Computed values

| compound | system | method | remark | result |
|---|---|---|---|---|
| Sn atom inserted into amorphous Ti₃₇Al₂₇C₃₆ | relaxed from the largest voids, mean over sites | r2SCAN | this method missed its lab check; a learned potential made the glass; other atoms move most in some hops; an estimate, as the glass settled further at some sites; some hops don't start from their lowest state; single hops understate the barrier to diffusion | E_sol at the TS of the minimum-barrier hop (vs. bulk Sn) 2.65 eV |
| Ga-Zn-O in the amorphous phase (Ga:Zn at. ratio 2:1) | Ga atom (bonded to 4 O; 3.80 Å from the defect) at an O vacancy with one H 3.4 Å away (charge +1; as H on metal; the missing O was bonded to 2 Ga and 1 Zn; the metals nearest to the vacant site are Ga at 1.7 Å, Ga at 2.0 Å, Zn at 2.1 Å, Ga at 3.3 Å and Zn at 3.4 Å) | r2SCAN | such values missed their lab check; a learned potential made the glass | ⁷¹Ga quadrupole coupling C_Q (eQV_zz/h) 21.9 MHz; electric-field-gradient (EFG) asymmetry η 0.71 |
| 4H-SiC | platinum at an interstitial site, 4H polytype, charge -1, spin 1/2, about C1 symmetry, nucleus: Si with 2 C at 1.81 to 1.85 Å, 1 Pt at 2.13 Å and 2 Si at 2.54 to 2.57 Å, with the most spin | HSE06 | the isotropic part lacks core polarization | weakest principal silicon-29 hyperfine coupling -289 MHz; ²⁹Si A-tensor principal component of second-largest magnitude -290 MHz; ²⁹Si principal hyperfine coupling constant of largest magnitude -419 MHz |
| α-quartz SiO₂(0001) with 9.7 geminal silanols per nm² after 6.3 OH per nm² were exchanged for Cl | one impact of a neutral 50 eV Ar atom, incident along the normal, on a line that passes 1.52 Å from Cl 0.7 Å above the top and 1.33 Å from O 2.2 Å below the top, slab at 0 K, depths below the host's highest atom, negative above it | r²SCAN molecular dynamics | one trajectory, not a mean | projectile depth at 441.3 fs 6.01 angstrom |